Crystal  Space group  Functional  Theoretical E<sub>gap</sub> [eV]
La2Th4O11  Cm  r2SCAN  3.92